When intermetallic NbRu$_2$Cu (Fm$\bar{3}$m) is calculated with vdW-DF-cx, the density of electronic states g(E) within roughly 0.2 eV on either side of the Fermi level is 1.144 states/eV per atom and the mean magnitude of the group velocity on the Fermi surface is 3.281 10⁵ m/s. We ran HSE06 on tungsten gallium carbide (W$_2$GaC) (R3m) and found that its density of electronic states g(E) within roughly 0.2 eV on either side of the Fermi level is 0.443 states/eV per atom and its mean magnitude of the group velocity on the Fermi surface is 6.034 10⁵ m/s. We ran r2SCAN on niobium titanium molybdenum boride (NbTi$_2$MoB$_4$) (Amm2) and found that its density of electronic states g(E) within roughly 0.2 eV on either side of the Fermi level is 0.301 states/eV per atom. When Ti2TaVGe2 (P-4m2) is calculated with r2SCAN, the density of electronic states g(E) within roughly 0.2 eV on either side of the Fermi level is 0.547 states/eV per atom.